{"compound": "BiSc3(BO3)4", "space_group": "R32, No. 155", "method": "r2SCAN shifted to the HSE06 gap", "threshold energy for direct absorption of 1 per micrometer [eV]": 5.37, "theoretical optical absorption onset relative to Eg [eV]": 0.14, "threshold energy for direct absorption of 10 per micrometer [eV]": 5.61, "α at 589 nm (direct transitions only) [per μm]": 0.00, "theoretical maximum power conversion efficiency of a 0.5 μm thick solar cell from direct absorption [%]": 0.0}
{"compound": "CsAgV2Cl8", "space_group": "P-3, No. 147", "method": "r2SCAN+U+rVV10 shifted to the HSE06 gap", "threshold energy for direct absorption of 1 per micrometer [eV]": 3.30, "theoretical optical absorption onset relative to Eg [eV]": 0.03, "threshold energy for direct absorption of 10 per micrometer [eV]": 3.38, "α at 589 nm (direct transitions only) [per μm]": 0.00, "theoretical maximum power conversion efficiency of a 0.5 μm thick solar cell from direct absorption [%]": 2.3}